Formula & Space group & Case & Theory & Remark & Result \\
\hline
tetragonal Ti$_2$LaKO$_6$ & P4/mmm & shear strain of +3.6% between the [100] and [001] directions & MACE-MPA-0 (machine-learned potential) & - & E$_{strain}$ 4.675 meV per atom; shearing stress 3.421 GPa \\
tetragonal Zr$_3$HfN$_4$ & P4/mmm & -2.4% (001) biaxial strain & PET-MAD-S 1.6 (machine-learned potential) & - & E$_{strain}$ 25.58 meV per atom; average in-plane stress (tensile positive) -15.13 GPa \\
GeSb$_2$Se$_2$Te$_2$ & - & two-dimensional crystal, ε$_{yy}$ = +2%, other strain components zero, y in-plane and ⊥ shortest lattice vector & rVV10 & - & E$_{strain}$ 2.171 meV per atom; uniaxial stress (tension positive) 1.585 N/m \\
alpha-quartz silica & P3$_1$21 & -1.2% (0001) biaxial strain & DFT (PBEsol) & - & E$_{strain}$ 1.356 meV per atom; average in-plane stress (tensile positive) -0.986 GPa \\
MoWS$_4$ & - & two-dimensional crystal, uniaxial strain of +1.5% in the sheet plane, transverse to the shortest primitive vector & GFN1-xTB (tight binding) & - & E$_{strain}$ 1.934 meV per atom; uniaxial stress (tension positive) 1.339 N/m \\
rhombohedral SnMg$_2$SiO$_6$ & R3 & under uniaxial strain of +2.4% in the [0001] direction & rigid-ion Morse (force field) & - & E$_{strain}$ 4.124 meV per atom; uniaxial stress (tension positive) 5.288 GPa \\
cubic NbTa$_3$C$_4$ & Pm$\bar{3}$m & +1.6% (001) biaxial strain & r2SCAN meta-GGA & doubtful: it includes the strain energy of another functional's geometry & E$_{strain}$ 12.68 meV per atom \\
tetragonal NbHf$_2$N$_3$ & I4/mmm & under uniaxial strain of +2.4% in the [001] direction & r2SCAN meta-GGA & doubtful & E$_{strain}$ 9.588 meV per atom \\